First-principles data

At the r2SCAN+rVV10 level, C8H16CuIN4S2 (C2/c) shows an electron density of states mass of 4.9 m_e, an effective density of conduction states at 300 K of 2.8e+20 per cm³, a distance to the next conduction band of 0.02 eV, a hole mass of 8.7 m_e, a hole density of states mass of 9.8 m_e and an effective density of valence states at 300 K of 7.7e+20 per cm³. According to r2SCAN+rVV10, CaC$_2$O$_4$N$_4$H$_6$ (P2$_1$/c) has an electron density of states mass of 1.3 m_e, an effective density of conduction states at 300 K of 3.5e+19 per cm³, a distance to the next conduction band of 0.19 eV, a hole mass of 5.0 m_e, a hole density of states mass of 4.3 m_e and an effective density of valence states at 300 K of 2.3e+20 per cm³. According to r²SCAN, Rb2U3O8(TeO3)2 (P-1) has an electron density of states mass of 23 m_e, an effective density of conduction states at 300 K of 2.8e+21 per cm³, a distance to the next conduction band of 0.01 eV, a hole mass of 4.7 m_e, a hole density of states mass of 3.9 m_e and an effective density of valence states at 300 K of 2e+20 per cm³. According to r2SCAN+rVV10, C$_7$H$_{11}$Cl$_4$N$_2$Sb (C2/c) has an electron density of states mass of 7.5 m_e, an effective density of conduction states at 300 K of 5.1e+20 per cm³, a distance to the next conduction band of 0.14 eV, a hole mass of 4.5 m_e, a hole density of states mass of 7.2 m_e and an effective density of valence states at 300 K of 4.8e+20 per cm³. According to r2SCAN+rVV10, Ba$_3$DyInS$_6$ (R-3c) has an electron density of states mass of 0.69 m_e, an effective density of conduction states at 300 K of 1.5e+19 per cm³, a distance to the next conduction band of 0.21 eV, a hole mass of 1.7 m_e, a hole density of states mass of 4.7 m_e and an effective density of valence states at 300 K of 2.5e+20 per cm³. According to r2SCAN+rVV10, FrCu$_2$Cl$_6$ (C2/m) has an electron density of states mass of 4.6 m_e, an effective density of conduction states at 300 K of 2.4e+20 per cm³, a distance to the next conduction band of its spin of 0.44 eV, a hole mass of 7.2 m_e, a hole density of states mass of 13 m_e and an effective density of valence states at 300 K of 1.2e+21 per cm³. According to r²SCAN, Mg$_3$HgS$_4$ (P-43m) has an electron density of states mass of 0.24 m_e, an effective density of conduction states at 300 K of 2.9e+18 per cm³, a distance to the next conduction band of 1.75 eV, a hole mass of 1.4 m_e, a hole density of states mass of 5.4 m_e and an effective density of valence states at 300 K of 3.1e+20 per cm³. At the r2SCAN+rVV10 level, C$_{16}$H$_{18}$O$_4$ (P2$_1$/c) shows an electron density of states mass of 2.6 m_e, an effective density of conduction states at 300 K of 1.1e+20 per cm³, a distance to the next conduction band of 0.05 eV, a hole mass of 3.3 m_e, a hole density of states mass of 6.0 m_e and an effective density of valence states at 300 K of 3.7e+20 per cm³. According to r2SCAN+rVV10, Nb$_2$F$_{13}$ (P-1) has an electron density of states mass of 22 m_e, an effective density of conduction states at 300 K of 2.7e+21 per cm³, a distance to the next conduction band of its spin of 3.38 eV, a distance to the conduction bottom of the other spin of 3.39 eV, a hole density of states mass of 36 m_e and an effective density of valence states at 300 K of 5.5e+21 per cm³. At the r2SCAN+rVV10 level, CsSrZnCl$_5$ (C2/c) shows an electron density of states mass of 0.47 m_e, an effective density of conduction states at 300 K of 8.2e+18 per cm³, a distance to the next conduction band of 0.98 eV, a hole mass of 5.7 m_e, a hole density of states mass of 5.3 m_e and an effective density of valence states at 300 K of 3.1e+20 per cm³. At the r2SCAN+rVV10 level, C$_4$H$_{14}$F$_2$N$_2$O$_{10}$P$_2$U$_2$ (P-1) shows an electron density of states mass of 30 m_e, an effective density of conduction states at 300 K of 4.2e+21 per cm³, a distance to the next conduction band of 0.08 eV, a hole mass of 12 m_e, a hole mass within layers of 9.1 m_e and a hole density of states mass of 12 m_e. At the r²SCAN level, K$_4$AgCu$_3$F$_{12}$ (Im-3m) shows an electron density of states mass of 2.1 m_e, an effective density of conduction states at 300 K of 7.5e+19 per cm³, a distance to the next conduction band of its spin of 0.16 eV, a hole mass of 0.65 m_e, a hole density of states mass of 2.4 m_e and an effective density of valence states at 300 K of 9.3e+19 per cm³. According to r2SCAN+rVV10, SrCeAgSe$_3$ (Cmcm) has an electron density of states mass of 5.7 m_e, an effective density of conduction states at 300 K of 3.4e+20 per cm³, a distance to the next conduction band of its spin of 0.00 eV, a hole density of states mass of 33 m_e, an effective density of valence states at 300 K of 4.7e+21 per cm³ and a distance to the next valence band of its spin of 0.00 eV. According to r2SCAN+U, Ce$_2$Th$_3$O$_9$ (I-4m2) has an electron density of states mass of 1.2 m_e, an effective density of conduction states at 300 K of 3.3e+19 per cm³, a distance to the next conduction band of its spin of 0.97 eV, a distance to the conduction bottom of the other spin of 0.16 eV, a hole density of states mass of 20 m_e and an effective density of valence states at 300 K of 2.3e+21 per cm³. At the r2SCAN+rVV10 level, C$_5$H$_4$ClNO$_2$ (P2$_1$/c) shows an electron density of states mass of 2.2 m_e, an effective density of conduction states at 300 K of 8e+19 per cm³, a distance to the next conduction band of 0.00 eV, a hole mass of 4.0 m_e, a hole density of states mass of 8.7 m_e and an effective density of valence states at 300 K of 6.5e+20 per cm³. At the r2SCAN+rVV10 level, SnAs$_4$Se$_7$ (P-3m1) shows an electron density of states mass of 0.26 m_e, an effective density of conduction states at 300 K of 3.4e+18 per cm³, a distance to the next conduction band of 0.24 eV, a hole mass of 0.59 m_e, a hole density of states mass of 2.7 m_e and an effective density of valence states at 300 K of 1.1e+20 per cm³.